First-principles data

- CsLaCdS3 in #63: HSE magnetization M 0.00 μB per atom
- Sc8OsAg2 in C2/m: r²SCAN magnetization M 0.00 μB per atom
- Y16NiW7O48 in #1: r²SCAN (remark: the magnetic order is undecided) magnetization M 0.03 μB per atom
- RbLuO2 in R-3m: r²SCAN magnetization M 0.00 μB per atom
- Ag2Al2Te3Se in #5: HSE06+D3 magnetization M 0.00 μB per atom
- ThSnSe in #129: r2SCAN+rVV10 magnetization M 0.00 μB per atom
- NiPt5 in Cmmm: r²SCAN magnetization M 0.36 μB per atom
- ZrAuZn2 in #63: r²SCAN magnetization M 0.00 μB per atom
- K2Cu5Te5 in Cmcm: r²SCAN magnetization M 0.00 μB per atom
- cubic antiperovskite Na3OBr: r2SCAN+rVV10 magnetization M 0.00 μB per atom
- Ca2Pd2Si in Fdd2: DFT-LDA magnetization M 0.00 μB per atom
- NdOSe in Cmce: r2SCAN+D4 (remark: 4f moments left out) magnetization M 0.00 μB per atom